With HSE06, we obtain for a neutral Ca vacancy in Ca2CuN2 (I4/mmm) (25-atom cell) a density of states within about 0.4 eV of the Fermi level of 0.458 states/eV per atom.
Calculations on cadmium at the strontium position in strontium copper oxide SrCu₂O₃ (No. 65) (sublattice concentration 1/6) with HSE06 yield a density of states within about 0.4 eV of the Fermi level of 0.241 states/eV per atom.
Calculations on a neutral oxygen interstitial defect in calcium iridium cobalt silicide CaIrCoSi₂ (No. 119) (periodic cell with 25 atoms) with TM yield a density of states within about 0.4 eV of the Fermi level of 0.378 states/eV per atom.
With LDA, we obtain for the Sr-Au-Cu compound SrAu₁₁Cu (No. 2) (remark: doubtful) a density of states within about 0.4 eV of the Fermi level of 0.250 states/eV per atom.